Simulation summary

1. SnCuAg2Se4 (I-4), point defect Co(Cu), sublattice concentration 1/4: vdW-DF2 (remark: doubtful: it includes the strain energy of another functional's geometry) substitution energy -0.15 eV
2. Al2Ga4Ag2Mg3 (P-3m1), point defect v(Ga)^{0} (10-fold site), 44 atoms per supercell: BEEF-vdW density of states within about 0.4 eV of the Fermi level 0.272 states/eV per atom
3. YScTe (P4/nmm): r²SCAN density of states within about 0.4 eV of the Fermi level 0.790 states/eV per atom
4. Zr2Hf (10-10) (P6/mmm), d_slab = 8.6 Å: GGA-PBEsol surface energy 2.14 J/m²
5. Au2SbF8 (C2/m), atomically thin sheet, 2L: SCAN+rVV10 density of states within about 0.2 eV of the Fermi level 0.048 states/eV per atom
6. SnGe2Se2Te (Cmc21), (010) surface, 9.1 Å film: vdW-DF2 (remark: doubtful: it includes the strain energy of another functional's geometry) surface energy 0.16 J/m²
7. Fe3Co5Ni2 (Cm), Mn substituting for Fe (site 1 of 3), 1 in 9: GGA-PBEsol (remark: doubtful) lattice constant a 15.16 Å, lattice constant b 2.454 Å, lattice constant c 5.864 Å, mean distance from the doped site to its 12 nearest neighbours 2.456 Å, change in volume per atom -0.689 %
8. WNb2Si2 (P4/mbm): GGA-PBEsol elastic constant C33 311.7 GPa, elastic constant C44 157.2 GPa, Poisson's ratio (Hill average) 0.257, longitudinal speed of sound in a polycrystal 6.555 km/s, transverse speed of sound in a polycrystal 3.750 km/s, elastic Debye temperature 502.3 K